DFT results

compound; system; theory; E_form [eV]
half-Heusler YPtSb; neutral Y monovacancy, Y-rich; r2SCAN; 4.24